We ran PET-OMAD-S (machine-learned potential) on monoclinic HfTiV10 (No. 12) and found that its compression modulus is 149 GPa.